Calculated properties

According to DD-PBE0 on HSE06 geometries, a vacancy on the aluminum sublattice neighboring a hydrogen interstitial in θ-alumina in No. 12 (0 charge state, total spin 1, Al site with 4 bonds to O averaging 1.77 Å, approximate point group C1) has a total net spin on aluminum atoms of -0.04 electrons, a total net spin on hydrogen atoms of 0.00 electrons and a total net spin on oxygen atoms of 2.04 electrons.
At the HSE06 level, lithium on the aluminum site neighboring magnesium on the aluminum site in aluminum nitride (AlN) (q = 0, S = 3/2, approximate Cs symmetry) shows a total net spin on aluminum atoms of 0.00 electrons, a total net spin on lithium atoms of 0.11 electrons, a total net spin on magnesium atoms of 0.01 electrons and a total net spin on nitrogen atoms of 2.87 electrons.